Computed values

crystal	space group	system	theory	remark	formation energy relative to that of Mn's most stable site (extreme Co-rich limit, where a native defect costs no energy) [eV]	formation energy relative to that of Mn's most stable site (extreme Si-rich limit, where a native defect costs no energy) [eV]	formation energy relative to that of Mn's most stable site (chemical potentials midway between their two extremes) [eV]
CoSi₂	Fm-3m	interstitial manganese (Mnᵢ)	DFT-r2SCAN	not checked against measurements	0.00	0.00	0.00